Calculated properties

Within r2SCAN, carbon [Fd-3m, no. 227] (under a constant hydrostatic tension of 2 GPa, in tension along [100], other stresses relaxed, stress and strain counted from the hydrostatic state) is found to have a transverse strain ε_[010] under an applied tensile strain of 1% of -0.1 %, a transverse strain ε_[010] under an applied tensile strain of 2.5% of -0.2 %, a transverse strain ε_[010] under an applied tensile strain of 5% of -0.3 %, a transverse strain ε_[010] under an applied tensile strain of 7.5% of -0.4 %, a transverse strain ε_[010] under an applied tensile strain of 10% of -0.4 % and a transverse strain ε_[010] under an applied tensile strain of 12.5% of -0.4 %.
A Ga atom (neighbours O at 1.83, 1.88 and 1.89 Å; H at 1.58 Å; nearest metal Ga at 2.99 Å; 1.58 Å from the defect) at an O vacancy holding two H (charge 0; as two H on metals; the missing O was bonded to 2 Ga and 1 Zn; nearest metals Ga at 1.7 Å, Zn at 2.0 Å, Ga at 2.0 Å, Ga at 3.1 Å and In at 3.4 Å) in In-Ga-Zn oxide (amorphous, 1:3:2 metal atomic ratio) was studied in r2SCAN (remark: not checked against measurements; a learned potential made the glass; with the core hole its sign may differ), where its initial-state contribution to the Ga 1s binding energy shift from the average over Ga atoms in the defect-free film equals 0.01 eV and its change in the atom's initial-state Ga 1s binding energy on introducing the defect equals 0.11 eV.
Within HSE06 on r²SCAN geometries, an In atom (bonded to 5 O; 3.67 Å from the defect) at an O vacancy holding one H (charge +1; as H on metal; the missing O was bonded to 3 In and 1 Zn; nearest metals In at 2.0 Å, In at 2.2 Å, Zn at 2.2 Å, In at 2.7 Å and In at 3.5 Å) in In-Ga-Zn oxide (amorphous, 5:1:3 metal atomic ratio) (remark: such values missed their lab check, which had only other elements; a learned potential made the glass) is found to have a ¹¹⁵In nuclear quadrupole coupling constant (C_Q) of -168 MHz.
A Cl atom (bonded to Si) of intact adsorbed SiH3Cl on bare (110) face of NiAl (coverage 1.08 per nm²) was studied in r²SCAN+rVV10 (remark: partly dissociated, with a bond stretched by over 18%; at best metastable, as a reacted form is lower), where its bond length d(Cl-Si) equals 2.10 Å and its height z (z = 0 at the top heavy atom of the adsorbate-free surface) equals 3.0 Å.
Within scalar-relativistic ωB97M-V, a free pair of neutral fluorine and sodium atoms (lowest electronic state found, relative to the separate atoms) (remark: not checked against measurements) is found to have an interatomic potential at 0.35 Å of 720.7 eV, an interatomic potential at 0.4 Å of 504.4 eV, an interatomic potential at 0.45 Å of 359.7 eV, an interatomic potential at 0.5 Å of 261.3 eV, an interatomic potential at 0.6 Å of 145.9 eV and an interatomic potential at 0.7 Å of 88.25 eV.
the gas-phase reaction ZrI(NMe2)3 → ZrI(NMe2)2 + NMe2 was studied in a collision-limit estimate on PBE0-D3(BJ) (remark: not checked against measurements), where its upper-bound log10 k(p→∞) at 200 °C, with k in s⁻¹ equals -20.2, its upper-bound log10 k(p→∞) at 300 °C, with k in s⁻¹ equals -13.1 and its upper-bound log10 k(p→∞) at 400 °C, with k in s⁻¹ equals -8.2.
Within transition-state theory on ωB97M-V//PBE0-D3(BJ), the gas-phase reaction Rh(hfac)(CO)2 + H2 → RhH(CO)2 + Hhfac (hfac: hexafluoroacetylacetonato) (remark: not checked against measurements; the saddle lies below the separated products; oxidative addition wasn't searched) is found to have a log10 of the rate per molecule in s⁻¹ at a co-reactant partial pressure of 100 Pa and 200 °C of -7.1, a log10 of the rate per molecule in s⁻¹ at a co-reactant partial pressure of 100 Pa and 300 °C of -5.0 and a log10 of the rate per molecule in s⁻¹ at a co-reactant partial pressure of 100 Pa and 400 °C of -3.6.
Within LAK, an O vacancy in a stack of orthorhombic Hf0.5Zr0.5O2 between W(001) electrodes (4.1 Å from the electrode's outer plane at interface 1, in the orthorhombic Hf0.5Zr0.5O2, at a site bonded to 1 Hf + 2 Zr, 7.5×10¹³ per cm²) (remark: one site in one model; not checked against measurements) is found to have an E_f(E_F,electrode) relative to molecular O2 of 6.31 eV, a gettering energy of this site's O into interior interstitial sites of the electrode (negative = favorable) of 6.31 eV and a ΔE for O transfer from this site to the nearest interface (negative = exothermic) of 1.55 eV.
SrTiO3 perovskite ((110) film at -1% biaxial strain, space group Imm2) was studied in r²SCAN+rVV10 (remark: not checked against measurements), where its effective coordination number (ECoN) of Ti equals 6, its largest titanium shift from the ideal position equals 0.03 Å and its largest oxygen shift from the ideal position equals 0.17 Å.
the C54-TiSi2(001)/C54-TiSi2(001) interface containing C at an areal density of 3.4 × 10¹⁴ atoms/cm² (listed from the bottom up, close-packed rows parallel, with a the shortest axis and c the longest) was studied in r2SCAN (remark: an idealized interface), where its σ_Bader(C) equals -9.1 e/nm².
one added water molecule (whole or as two hydroxyls) in amorphous In-Ga oxide (In:Ga = 1:2) (at a site beside a void where it rests at charge 0 as two hydroxyls, with O bonded to Ga at 1.85 Å, Ga at 1.87 Å, and O bonded to In at 2.18 Å, In at 2.22 Å, Ga at 2.25 Å, Fermi level at the conduction band minimum, against water vapour) was studied in HISS (remark: a learned potential made the glass; not checked against measurements, and a related check on crystals missed; without dispersion; one site in one model), where its formation energy in charge state 0 equals -0.15 eV.
Within HSE06-D3(BJ)//r²SCAN+rVV10, a neutral Si atom on Al's site in clean AlN(11-20) surface (1.07 nm² cell) (remark: its k-points omit Γ, so the gap may be too wide; the reference has a trapped carrier, so it depends on that one's depth) is found to have a calculated gap of the thin slab with its surface states (with Si in the top atomic layer) of 2.53 eV, a highest occupied level of the slab (with Si in the top atomic layer, relative to vacuum) of -4.51 eV, a lowest unoccupied level of the slab (with Si in the top atomic layer, relative to vacuum) of -1.98 eV, a calculated gap of the thin slab with its surface states (with Si in the second atomic layer) of 1.34 eV, a highest occupied level of the slab (with Si in the second atomic layer, relative to vacuum) of -3.52 eV and a lowest unoccupied level of the slab (with Si in the second atomic layer, relative to vacuum) of -2.18 eV.
Within r2SCAN, an O atom (bonded to 2 Ga and 2 Zn; to 2 Ga and 1 Zn without the defect; 3.35 Å from the defect) at interstitial H (charge -1; as a hydroxyl; nearest metals Ga at 2.4 Å, Ga at 2.4 Å, Zn at 2.6 Å, Zn at 3.1 Å and Zn at 3.1 Å) in amorphous InGaZnO4 (remark: such values missed their lab check; a learned potential made the glass; metals trap two of the electrons, and in HSE06 such forms are almost never as stable as charge +1; includes a lasting rearrangement of the glass) is found to have a ¹⁷O QCC (C_Q) of -3.41 MHz and an electric field gradient asymmetry parameter of 0.60.
amorphous InGaO_x with In/Ga = 2/1 (atomic ratio) was studied in HISS (remark: a learned potential made the glass; larger cells give narrower gaps), where its calculated E_g (incl. band tails) equals 3.40 eV.
The reaction Hf(NMe2)4 → Hf(NMe2)3* + NMe2* (Hf(NMe2)4 = tetrakis(dimethylamido)hafnium) at a full inhibitor layer of iodoethane (bound by EtI → C2H4* + I* + ½ H2; 2.5 per nm²), less one molecule per cell, on clean (0001) facet of Ru (1.57 nm² cell, gas at 10 Pa) was studied in transition-state theory on rev-vdW-DF2//r²SCAN+rVV10 (remark: not checked against measurements; the inhibitors move aside, over an unknown barrier; with estimated vibrations), where its log10[k(250 °C)/s⁻¹] for the adsorbed precursor state reacting equals 8.3.
gaseous SeHI⁻ (doublet, anion of: hydridoiodoselenium) was studied in ωB97X-D3(BJ), where its Hirshfeld partial charge on selenium equals -0.41 e, its Hirshfeld partial charge on hydrogen equals -0.01 e, its Hirshfeld partial charge on iodine equals -0.58 e, its Hirshfeld ρ_s(Se) equals 0.58, its Hirshfeld ρ_s(H) equals 0.01 and its Hirshfeld ρ_s(I) equals 0.41.